DFT results

Crystal  Space group  Case  Theory  Remark  Result
Al4PAs3  Pm  neutral As vacancy (site 3 of 3), 32-atom cell, from the pure elements  MACE-MPA-0 (machine-learned potential)  -  E_form 3.5 eV
AlSeAt  #12  neutral antisite aluminum on the selenium sublattice, 36-atom cell, from the pure elements  r²SCAN+D3(BJ)  doubtful: it includes the strain energy of another functional's geometry  E_form 4.5 eV
HfSnPtS6  #149  sheet, 4 layers  r²SCAN+rVV10  -  nearest-neighbor distance averaged over all atoms 2.440 angstrom
Ba4MnTaO8  #65  -  r2SCAN  -  calculated widest band gap in the vicinity of the Fermi level 0.787 eV; calculated E_LUMO − E_HOMO 0.787 eV
TiMo3Si2C6  P3m1  -  v2-sregTM  -  average DOS within approximately ±0.4 eV of the Fermi level 0.432 states/eV per atom
Co2PtNi2Al5  #123  -  PBEsol  without LO-TO splitting  highest optical phonon frequency at Γ 382 cm^-1
Ga2SeS  -  sheet  r2SCAN  -  E_vac − E_VBM 6.2 eV
Tl2Cu2SnSe4  #42  (1 1 0) slab, 8.0 Å film  LDA  -  E_vac − E_CBM 4.6 eV
RuPtNiAl3  #99  (1 1 0) slab, 6.4 Å film  HSE06  doubtful: it includes the strain energy of another functional's geometry  surface formation energy 1.8 J m⁻²
Ru2NiAgAl6  #5  aluminum-site mercury (site 4 of 6), 1 in 18  vdW-DF  -  average DOS within approximately ±0.4 eV of the Fermi level 0.255 states/eV per atom
Zr2O  #136  -  MS-B86bl  -  average DOS within approximately ±0.4 eV of the Fermi level 0.546 states/eV per atom
KLaYMnO5  Imm2  -  HISS  -  atomic volume 14 Å^3/atom
Ca6AuSb2  #189  (10-10) slab, 14.2 Å film  HSE06  doubtful  electron work function 2.7 eV
MgZnGa  #187  (11-20) slab, 13.0 Å film  HSE06  doubtful: it includes the strain energy of another functional's geometry  surface formation energy 0.8 J m⁻²
Ba2ScSnO6  Fm-3m  neutral Sn interstitial, 30-atom cell, from the pure elements  r2SCAN  doubtful  E_form 0.9 eV
AuSnSbTe3  P21/m  Bi substituting for Te (next to 3 Au, 1 Sb and 2 Sn), 1 in 12  PBEsol  -  energy of substitution 0.4 eV
CoNi3Mn4  Im-3m  -  rMS-RPBEl  -  average DOS within approximately ±0.4 eV of the Fermi level 0.366 states/eV per atom; spin polarization P close to the Fermi level 1.92 %; maximum site-projected spin moment 3.618 μB
In4S3Se2Te  Cm  As substituting for Se (site 1 of 2), 1 in 6  rVV10  -  energy of substitution 1.4 eV
CaF2  #225  calcium-site niobium, 7.69% Nb  r2SCAN  -  a 5.426 angstrom; mean dopant-site bond length (CN = 8) 2.319 angstrom; change in average atomic volume -0.701 %
Fe3Pt5Co2  #10  -  r2SCAN  -  Co–neighbour distance averaged over the 12 closest atoms 2.680 angstrom
LaMn2BSi2  #123  neutral lanthanum vacancy, 24-atom cell  r2SCAN  -  mean outward NN displacement Δr around the defect -0.166 angstrom; maximum atomic displacement in the host lattice 0.166 angstrom
Au3Cu2Zn3  #189  (10-10) slab, 18.1 Å film  LDA  -  average DOS within approximately ±0.2 eV of the Fermi level 0.308 states/eV per atom
beta-Ti3Au  -  gold-site tantalum, 1 in 8  AM05  doubtful: it includes the strain energy of another functional's geometry  energy of substitution 2.1 eV
Sr2LaRh4Sb3  #115  neutral strontium vacancy, 30-atom cell  OFR2  -  average DOS within approximately ±0.4 eV of the Fermi level 0.648 states/eV per atom